a free-standing (110) film of 8 cation layers cut from polar orthorhombic (Pca21) HfO2, polar axis c, at +3% biaxial strain, bare by PBEsol on r2SCAN+rVV10 geometries (remark: not checked against measurements; it may have no barrier to the lower form; only metastable) -> surface formation energy (mean of both faces, relative to the equally strained crystal) 1.5 J/m2, energy above the unstrained bulk P21/c phase 598.5 meV per cation, unsigned vacuum potential jump ΔV$_{vac}$ between opposite faces 0.00 eV
free-standing Hf$_{0.5}$Zr$_{0.5}$O$_{2}$ slab (parent phase: antipolar orthorhombic Pbca, orientation: (100), cation layers: 6), (hkl) in the 10.0 × 5.2 × 5.1 Å cell setting, Hf/Zr ordered in alternate planes, in-plane ε$_{xx}$ = ε$_{yy}$ = +1.5%, no adsorbates by LDA on r2SCAN+rVV10 geometries (remark: not checked against measurements; it may have no barrier to the lower form; only metastable) -> surface formation energy (mean of both faces, relative to the equally strained crystal) 1.9 J/m2, energy above the unstrained bulk P21/c phase 621.1 meV per cation, unsigned vacuum potential jump ΔV$_{vac}$ between opposite faces 0.00 eV